First-principles data

An O atom (bonded to 2 In and 2 Zn; 3.65 Å from the defect) at interstitial H (charge +1; as a hydroxyl; nearest metals In at 2.7 Å, Zn at 2.8 Å, In at 2.8 Å, In at 3.1 Å and In at 3.1 Å) in amorphous phase of InGaZnO4 (270 K/ps quench) was studied in HSE06 on r2SCAN geometries (remark: such values missed their lab check; a learned potential made the glass; includes a lasting rearrangement of the glass; the sign means little, as η is near 1), where its ¹⁷O quadrupole coupling constant (C_Q) equals -3.84 MHz.